Simulation summary

Ba4SrGaAl5 (space group P-6m2), Zn_Ga defect, 1 of 4 replaced
functional: DFT-PBEsol
density of states within about 0.4 eV of the Fermi energy: 0.671 states/eV per atom

Y4Co2Pd (space group C2/m)
functional: DFT (r2SCAN)
computed Eg: 0.00 eV

TaNbCo3Cu (space group Amm2), W substituting for Ta, 1 in 6
functional: DFT (r2SCAN)
substitutional energy: 0.64 eV

Ti3Cr2N5 (space group Immm), (001) surface, 7.3 Å film
functional: DFT-PBEsol
computed Eg: 0.00 eV